DFT results

Compound, Symmetry, System, Method, Remark, Result
reaction Ir(acac) + SiH2Cl2 → Ir(SiH2Cl)(acac)Cl in the gas phase, -, acac: acetylacetonate, ωB97X-D3(BJ), "a species has a lower, rearranged form; an atom bridges the metal and another atom in the product", q_Hirshfeld(Ir) in the product 0.13 e
Cl at the Ru(0001)/N-terminated wurtzite AlN(000-1) coincidence interface, -, "0.76 nm² of interface per solute atom, surface cell ratio 4:3, relative rotation 30°, residual AlN strain 0.5% / 0.5%", RPBE, "the same calculation in r2SCAN missed its lab check; an idealized interface, with no sites tried inside the AlN", "Rice-Wang change in work of separation per solute atom, solute on the Ru fracture surface (negative if embrittling) -4.04 eV"
a single Y adatom on Ir(111), -, -, GGA-PBEsol, the same calculation in r2SCAN+rVV10 missed its lab check on metal adatoms, "adatom adsorption energy, E_ads = E(slab+atom) − E(slab) − E(atom) -7.015 eV"
MgO, Fm-3m, "Mn on Mg's site, charge +1, spin 2, about D4h symmetry", PBEsol on HSE06 geometries, -, spin population summed over all Mg atoms 0.03 electrons; spin population summed over all Mn atoms 3.59 electrons; spin population summed over all O atoms 0.37 electrons
rutile stannic oxide, No. 136, Pt on the Sn site, DD-RSH-CAM, a charge may not be stable, "ZPL energy for electron capture by the +1 charge state 2.72 eV; lattice reorganization energy λ (e⁻ capture, initial q = +1) 0.85 eV; ⟨ħω⟩ (e⁻ capture, initial q = +1) 86 meV; lower-bound estimate of the Huang–Rhys parameter S for electron trapping in charge state +1 9.9; classical nonradiative multiphonon (NMP) barrier for electron capture in charge state +1 1.03 eV; free-to-bound emission peak (radiative electron capture, initial q = +1) 1.87 eV"
non-crystalline In-Ga oxide of metal composition In:Ga = 1:2, -, "O atom (bonded to 1 In and 2 Ga; 2.56 Å from the defect) at an O vacancy holding one H (charge -1; as H on metal; the missing O was bonded to 1 In and 2 Ga; nearest metals Ga at 1.6 Å, In at 1.7 Å, Ga at 2.1 Å, Ga at 3.2 Å and Ga at 3.8 Å)", HSE06 on r2SCAN geometries, "such values missed their lab check; a learned potential made the glass; metals trap two of the electrons, and in HSE06 such forms are almost never as stable as charge +1", electric quadrupole coupling constant C_Q of the O-17 nucleus 4.35 MHz
addition of C6H6O3 to [WO3(OH)]⁻ in water to give [WO2(C6H5O3)(OH)2]⁻, -, "ligand, in any protonation state: maltolate", LC-ωPBE-D3(BJ)/SMD//B3LYP-D4 with no outer waters, "not checked against measurements, and ωB97M-V/SMD's mean absolute error on binding constants is 9.3 log units", log10 equilibrium constant (25 °C) 2.9
Ru_Ni at the CSL interface between NiAl(110) and bilayer graphene, -, "Ni-site substitution (most open site), one solute atom every 1.04 nm², 9:20 lattice match of surface cells, rotated 30°, graphene under 0.8% and -1.2% strain", r2SCAN+rVV10, "not checked against measurements; an idealized interface, with no sites tried inside the graphene", ΔE_seg from a substitutional site in bulk NiAl (negative = attractive) 0.13 eV